[PET-MAD-S 1.6 (machine-learned potential)] Na2 Rb1 Se4 Ta1 (I-42m, tetragonal): lowest optical phonon at the zone centre (negative if imaginary) = 45.16 cm⁻¹
[rVV10] O6 Pt2 Sn1 (C2/m, monoclinic): lowest optical phonon at the zone centre (negative if imaginary) = 69.82 cm⁻¹
[DFT-PBEsol] Li1 Na1 O2 Zn1 (C2/m, monoclinic): lowest optical phonon at the zone centre (negative if imaginary) = 76.06 cm⁻¹
[SevenNet-0 (machine-learned potential)] Mn1 Ti1 V2 (Immm, orthorhombic) (remark: doubtful: it relaxed to a cell whose proportions differ from the given one's by over 8%): lowest optical phonon at the zone centre (negative if imaginary) = 142.2 cm⁻¹
[SevenNet-l3i5 (machine-learned potential)] Ge1 Hf1 Ni1 (F-43m, cubic): lowest optical phonon at the zone centre (negative if imaginary) = 156.0 cm⁻¹
[PET-MAD-S 1.6 (machine-learned potential)] Au3 Ga2 Pd3 (P-62m, hexagonal): lowest optical phonon at the zone centre (negative if imaginary) = 51.49 cm⁻¹
[DFT-PBEsol] C1 Ga1 Hf2 (P63/mmc, hexagonal): lowest optical phonon at the zone centre (negative if imaginary) = 52.69 cm⁻¹
[MACE-MPA-0 (machine-learned potential)] Al1 Mo1 Ti2 (P4/mmm, tetragonal): lowest optical phonon at the zone centre (negative if imaginary) = 146.0 cm⁻¹
[DFT-PBEsol] ordered In0.6Al0.4P0.4As0.6 (Imm2, orthorhombic): lowest optical phonon at the zone centre (negative if imaginary) = 44.31 cm⁻¹
[DFT (LDA)] Po2 Rb3 Se2 Ta1 (Fmm2, orthorhombic): lowest optical phonon at the zone centre (negative if imaginary) = 35.46 cm⁻¹
[DFT-PBEsol] Ag1 Mn1 Se2 (P-3m1, trigonal): lowest optical phonon at the zone centre (negative if imaginary) = 70.15 cm⁻¹
[DFT-PBEsol] HfZr4Zn5 (P4/mmm): lowest optical phonon at the zone centre (negative if imaginary) = 58.50 cm⁻¹
[PET-OMAD-S (machine-learned potential)] S2 Sc3 Se2 (C2/m, monoclinic): lowest optical phonon at the zone centre (negative if imaginary) = 98.11 cm⁻¹
[PET-OMat-S (machine-learned potential)] Ag1 Fe2 Pd6 (C2/m, monoclinic): lowest optical phonon at the zone centre (negative if imaginary) = 77.20 cm⁻¹
[PET-OMAD-S (machine-learned potential)] Sc1 Zr7 (Immm, orthorhombic): lowest optical phonon at the zone centre (negative if imaginary) = 44.69 cm⁻¹
[DFT-PBEsol] Ge2 Ni2 Pd1 (Pm, monoclinic): lowest optical phonon at the zone centre (negative if imaginary) = 83.66 cm⁻¹
[MACE-MPA-0 (machine-learned potential)] Nb2 Sn1 (I4/mmm, tetragonal): lowest optical phonon at the zone centre (negative if imaginary) = 145.1 cm⁻¹
[EAM (force field)] Co1 Fe3 (P4/nmm, tetragonal): lowest optical phonon at the zone centre (negative if imaginary) = 110.1 cm⁻¹
[MACE-MPA-0+D3(BJ) (machine-learned potential)] Hf1 O8 Si1 Sn2 (Immm, orthorhombic): lowest optical phonon at the zone centre (negative if imaginary) = 107.8 cm⁻¹
[EAM (force field)] Ti2Ta (P6/mmm): lowest optical phonon at the zone centre (negative if imaginary) = -88.43 cm⁻¹
[DFT-PBEsol] As1 Cu2 Ni1 S4 (I-42m, tetragonal): lowest optical phonon at the zone centre (negative if imaginary) = 88.80 cm⁻¹
[DFT-PBEsol] In4PSb3 (R3m): lowest optical phonon at the zone centre (negative if imaginary) = 27.99 cm⁻¹
[MACE-MPA-0 (machine-learned potential)] Co3 Rh1 (P63/mmc, hexagonal): lowest optical phonon at the zone centre (negative if imaginary) = 93.83 cm⁻¹
[PET-MAD-S 1.6 (machine-learned potential)] Ti2NbRh3 (P4/mmm): lowest optical phonon at the zone centre (negative if imaginary) = 74.42 cm⁻¹
[DFT-PBEsol] C3 N1 Nb2 Ti2 (R-3m, rhombohedral): lowest optical phonon at the zone centre (negative if imaginary) = 144.3 cm⁻¹
[DFT-PBEsol] Co1 Ge2 Hf3 (Pnma, orthorhombic): lowest optical phonon at the zone centre (negative if imaginary) = 47.81 cm⁻¹
[DFT-PBEsol] Br2 Cl4 K2 Mn1 (I4/mmm, tetragonal): lowest optical phonon at the zone centre (negative if imaginary) = -28.40 cm⁻¹
[DFT-PBEsol] Hf1 N1 Ta2 (P4/nmm, tetragonal): lowest optical phonon at the zone centre (negative if imaginary) = 71.67 cm⁻¹
[DFT-PBEsol] SrRhNiGa2 (I-4m2): lowest optical phonon at the zone centre (negative if imaginary) = 107.5 cm⁻¹
[SevenNet-l3i5 (machine-learned potential)] Mg3PdIn (C2/m): lowest optical phonon at the zone centre (negative if imaginary) = 52.29 cm⁻¹
[PET-MAD-S 1.6+D3(BJ) (machine-learned potential)] S4 Sb6 Se2 Te3 (Cm, monoclinic): lowest optical phonon at the zone centre (negative if imaginary) = 27.81 cm⁻¹
[DFT-PBEsol] Ga1 Ni2 Si1 (P4/mmm, tetragonal): lowest optical phonon at the zone centre (negative if imaginary) = 125.1 cm⁻¹